First-principles data

SmNi4As2 (P42/mnm); r2SCAN; cell volume per atom 14.2 Å³/atom